Computed values

crystal & space group & case & theory & remark & result \\
\hline
Nb₅TiN₆ & #164 & - & PBE & - & formation energy from the elements -1.12 eV/atom \\
hexagonal close-packed Ru & - & (0001) plane strained biaxially by +1.5% & PBEsol & without LO-TO splitting & highest-frequency Γ mode without LO–TO splitting 270 cm-1 \\